Simulation summary

r²SCAN on r²SCAN+rVV10 geometries predicts that an As atom (bonded to 3 H, and to Zr of the surface) of intact adsorbed AsH3 on hydroxylated monoclinic ZrO₂(-111) surface (4.5 bridging OH/nm²) (adsorbed at a surface density of 0.75 × 10¹⁴ per cm²) has a Bader charge on As in the ground state of 0.70 e, a Bader charge on core-ionised As, counting the hole's positive charge of 0.56 e and a number of electrons gained by the adsorbate on core-hole formation from Bader analysis, which overestimates the charge transfer of 0.15.